Computed values

r²SCAN predicts that tetragonal CuAl$_3$As$_2$Se$_2$ (P$\bar{4}$m2) has a static dielectric constant ε$_0$ of 9.6.